| formula | symmetry | theory | remark | result |
|---|---|---|---|---|
| AuRhV₃ | I4mm | r2SCAN meta-GGA | - | largest spin magnetic moment in an atom-centered sphere 0.76 μ_B |
| C11H12ClN | P21 | r²SCAN+rVV10 | - | Cl 3p electron count per atom (filled states) 5.7; centroid of the occupied Cl 3p PDOS (E_VBM = 0) -1.58 eV |
| Y3NS2 | P-3m1 | r2SCAN meta-GGA | - | single-crystal elastic constant C11 204 GPa; single-crystal elastic constant C12 63.5 GPa; single-crystal elastic constant C13 80.7 GPa; single-crystal elastic constant C33 181 GPa; single-crystal elastic constant C44 93.0 GPa; single-crystal elastic constant C14 22.3 GPa |
| Zn₃Ag₃Mg₂ | Pmmm | r2SCAN meta-GGA | - | ρλ figure of merit along the worst transport axis 10.8 ×10⁻¹⁶ Ω m² |
| DyNaFr₂Br₆ | Fm3̄m | HSE06 hybrid DFT | 4f levels left out | calculated smallest valence-to-conduction band separation at the same k-point 5.56 eV; calculated energy gap including spin-orbit interaction 5.40 eV; calculated minimum vertical band gap in the presence of SOC 5.40 eV |
| Ga₂Co₂Mg | P4/m | r2SCAN meta-GGA | - | Ga NQCC (absolute value) 14.1 MHz; max. NQR freq. (Ga) 7.27 MHz |
| Zn₄AuPt₃ | P4/mmm | r2SCAN meta-GGA | - | calculated energy gap including spin-orbit interaction 0.00 eV |
| UNa₂Rb₃S₆ | C2/m | r²SCAN+rVV10 | - | Rb 4p electron count per atom (filled states) 6.0; band center ε_4p − EF of occupied Rb states -10.18 eV; U 6d electron count per atom (filled states) 2.9; U 5f electron count per atom (filled states) 2.8; band center ε_5f − EF of occupied U states -0.91 eV; S 3p electron count per atom (filled states) 4.7 |
| Sc4MgRh2Pd | R-3m | r2SCAN meta-GGA | - | unscreened Drude plasma frequency ħω_p 3.92 eV; lowest of the three principal unscreened plasma energies 3.59 eV; lowest plasmon energy 12.53 eV; −ε′/ε″ (633 nm) 0.03; αs (opaque sample) 44 %; luminous transmittance of a 10 nm thick film 41 % |
| RbCsP₃ | Fmmm | r²SCAN+rVV10 | - | E_form -0.6 eV/atom |
| AlNi | C2/m | r2SCAN meta-GGA | - | density of states at the Fermi energy 0.36 per eV per atom |
| KBaPaO4 | I4mm | r2SCAN meta-GGA | - | E_form -3.2 eV/atom |
| AlAuSe₂ | I4̄2m | r²SCAN+rVV10 | - | E(VB) − E(VB−1) 0.29 eV |
| FeRh4Zn2Si | P4/mmm | r2SCAN meta-GGA | metallic, and in good metals electrons carry most of the heat | K/G 2.20; vl 5.96 km s⁻¹; sound velocity vT (shear mode) 3.17 km s⁻¹; average acoustic velocity 3.55 km s⁻¹; Debye characteristic temperature 449 K; theoretical minimum κL 1.2 W m-1 K-1 |
| ZnRhZr₂ | P4/mmm | r2SCAN meta-GGA | - | principal component of the electric field gradient at the zinc site 1.44 ×10²¹ V/m²; η of the EFG at Zn 0.00; Zn NQCC (absolute value) 4.24 MHz; max. NQR freq. (Zn) 1.27 MHz |
| HgRbBrF₂ | P2₁/m | r²SCAN+rVV10 shifted to the HSE06 gap | - | E_onset (direct absorption, α = 1/μm) 3.99 eV; calculated excess of the optical onset over the energy gap 0.29 eV; E_onset (direct absorption, α = 10/μm) 4.64 eV; α_direct at λ = 589 nm 0.00 per μm; theoretical maximum power conversion efficiency of a 0.5 μm thick solar cell from direct absorption 0.1 % |